Calculated properties

Task: estimate the r2SCAN+rVV10//rev-vdW-DF2 result for the decomposition of surface-bound AlH2 to surface-bound AlH and hydrogen adatom on W(110) (remark: this method puts whole depositions too far uphill).
Answer: surface reaction energy ΔE, each adsorbate in its own cell -0.24 eV

Q: What does LAK on r2SCAN geometries give for an O atom (bonded to 3 Ga; 3.26 Å from the defect) at an O vacancy holding one H (charge +1; as H on metal; the missing O was bonded to 3 Ga; nearest metals Ga at 1.9 Å, Ga at 2.2 Å, Ga at 2.3 Å, Ga at 3.3 Å and Ga at 3.7 Å) in a-Ga2O3 (remark: such values missed their lab check; a learned potential made the glass)?
A: The C_Q(¹⁷O) is 4.50 MHz.

Task: estimate the PBE0-D3(BJ)//ωB97X-D3(BJ) result for the reaction AsCl2(SH)(g) → AsCl(SH)(g) + Cl(g) (remark: not checked against measurements).
Answer: energy required to break the bond at T = 0 K 3.14 eV

Q: What does PBEsol at r2SCAN's lattice give for the V(O)–H(i) center in monoclinic HfO2 (P21/c) (net charge -2, oxygen site of coordination number 4, defect symmetry C1)?
A: The shortest H–Hf bond length at the defect is 1.976 Å.

Q: What does hybrid DFT (HSE06) give for S on O's site in free-standing monolayer SnO (remark: the defect holds the carrier little better than the perfect sheet does; an unsure charge correction; a charge is only barely stable; such values missed their lab check)?
A: The charge-state transition level (−/2−) referenced to the VBM is 3.61 eV, the charge-state transition level (−/2−) under the CBM is 0.38 eV and the CTL (-1/-2) w.r.t. vacuum is -2.49 eV.

Task: estimate the r2SCAN+rVV10 result for a C atom (in C4F5; bonded to 2 F and C) of reacted hexafluorobutadiene (split into C4F5 (on Ni and Si) and F (on Si)) on clean NiSi(010) surface (indexed in Pnma with b as the shortest axis) (surface coverage 0.89 nm⁻²) (remark: the thin slab distorts; the surface is metastable, as it has a lower form; other products may be lower).
Answer: distance from C to its nearest bonded F neighbour 1.31 Å, length of the longest carbon–fluorine bond 1.32 Å, interatomic distance between bonded C atoms 1.34 Å and vertical position with respect to the top non-H surface atom prior to adsorption 2.8 Å

Task: estimate the r2SCAN with semicore states result for an In atom (bonded to 6 O at 2.07 to 2.41 Å) in In-Ga-Zn oxide (amorphous, 3:1:1 metal atomic ratio) (quenched, defect-free, sample ID 3) (remark: such values missed their lab check, which had only other elements; a learned potential made the glass; the sign means little, as η is near 1).
Answer: C_Q(¹¹⁵In) 208 MHz

Task: estimate the HSE06 on r2SCAN geometries result for an In atom (bonded to 5 O; 3.61 Å from the defect) at an O vacancy holding one H (charge +1; as H on metal; the missing O was bonded to 3 In and 1 Zn; nearest metals Zn at 2.0 Å, In at 2.2 Å, In at 2.5 Å, In at 2.5 Å and In at 3.6 Å) in In-Ga-Zn oxide (amorphous, 3:1:2 metal atomic ratio) (remark: such values missed their lab check, which had only other elements; a learned potential made the glass).
Answer: C_Q(¹¹⁵In) -423 MHz